formula; space group; theory; result
UOBr₂; Cm, No. 8; r²SCAN+rVV10; "mean Bader charge (U) 2.42 e; mean Bader charge (O) -1.24 e; mean Bader charge (Br) -0.59 e"
PbCdMnF₆ (lead cadmium manganese fluoride); P-31c, No. 163; r²SCAN+U; "mean Bader charge (Pb) 1.65 e; mean Bader charge (Cd) 1.49 e; mean Bader charge (Mn) 1.65 e; mean Bader charge (F) -0.80 e"